Computed values

HSE06//r²SCAN+rVV10 gives the reaction NH2(surface) + 1/2 Cl2(g) → Cl(surface) + 1/2 N2(g) + H2(g) on rearranged form of α-cristobalite SiO2(101) with NH2, after replacing 0.6 NH2 per nm² by Cl (simulation cell with a 1.63 nm² cross-section parallel to the surface) (remark: not checked against measurements; the surface is metastable, as it has a lower form) a coverage-averaged reaction energy, 0 → this coverage of -0.13 eV.